Simulation summary

## hydroxylated α-cristobalite SiO$_2$(101) (single silanols, 4.9 OH/nm²), band of the Si-O stretch of OH bonded to Hf and Si (mixed with the torsion of OH bonded to Si; 2 modes per cell) at the reacting site before the step Hf-O-H* + ZrCl4 → Hf-O-ZrCl3* + HCl (earlier: HfCl4 binds at O-H and loses Cl as HCl, then H2O replaces the grafted group's Cl with OH, releasing HCl (three times)), 1.6 nm² cell
r²SCAN+rVV10 results
remark: not checked against measurements
infrared intensity (per cell, field normal to the surface): 20 km/mol

## bixbyite In2O3 in Ia-3, Zr on In's site next to interstitial O, charge 0, spin 1/2, on the In site with 6 O at a mean 2.19 Å, about C1 symmetry, nucleus: In with 6 O at 2.09 to 2.22 Å, 3.8 Å from the atom with the most spin
HSE06 results
remark: this charge is never the stable one; the isotropic part lacks core polarization
principal ¹¹⁵In hyperfine value (smallest in size): -36.6 MHz
principal ¹¹⁵In hyperfine value (middle in size): -45.6 MHz
principal ¹¹⁵In hyperfine value (largest in size): -45.7 MHz